Computed values

crystal & case & functional & remark & ΔEB(S 2p) relative to S_C (q = +2) [eV] \\
\hline
diamond (carbon) & substitutional sulfur atom complexed with a substitutional boron atom, charge -1, atom: S with 3 C at 1.73 to 1.75 Å and 1 B at 1.75 Å, part of the defect & PBEsol ΔSCF on r²SCAN geometries & such values missed their lab check, which had only other elements; one k-point can split like atoms by about 0.3 eV & -6.58 \\